{"compound": "La2O", "space_group": "P-3m1", "method": "DFT-r2SCAN", "maximum local magnetic moment [Bohr magnetons]": 0.09, "volume magnetization μ0M [T]": 0.00, "magnitude of the spin polarisation P at the Fermi energy [%]": 0.00}
{"compound": "Sr4Ni3O9", "space_group": "P321", "method": "r²SCAN+U", "remark": "the magnetic order is undecided", "maximum local magnetic moment [Bohr magnetons]": 1.69, "volume magnetization μ0M [T]": 0.04, "energy of the lowest non-ferromagnetic order relative to the ferromagnetic state [meV per magnetic atom]": 0.0}
{"compound": "orthorhombic V2Rh5Si", "space_group": "Pbam", "method": "DFT-r2SCAN", "maximum local magnetic moment [Bohr magnetons]": 1.10, "volume magnetization μ0M [T]": 0.00, "magnitude of the spin polarisation P at the Fermi energy [%]": 0.00, "energy of the lowest non-ferromagnetic order relative to the ferromagnetic state [meV per magnetic atom]": -8}
{"compound": "orthorhombic LaZr2N2", "space_group": "Immm", "method": "DFT-r2SCAN", "maximum local magnetic moment [Bohr magnetons]": 0.11, "volume magnetization μ0M [T]": 0.00, "magnitude of the spin polarisation P at the Fermi energy [%]": 0.00, "energy of the lowest non-ferromagnetic order relative to the ferromagnetic state [meV per magnetic atom]": -18}